Simulation summary

Within DFT-LDA, ZnCd3O4 (P-43m) (remark: doubtful: it includes the strain energy of another functional's geometry) is found to have a ΔE_mix vs. F-43m CdO and F-43m ZnO of 11.20 meV per atom.